Computed values

We ran r2SCAN+rVV10 on AlH3(NMe3) adsorbed on bare Mo(110) (coverage 0.89 per nm², intact) (remark: at best metastable, as a reacted form is lower in r2SCAN+rVV10) and found that its shortest interfacial Al-Mo bond, adsorbate Al to substrate Mo is 2.58 Å, its shortest interfacial H-Mo bond, adsorbate H to substrate Mo is 1.84 Å, its largest change in Al-H bond length on adsorption is 0.187 Å and its largest change in Al-N bond length on adsorption is -0.048 Å.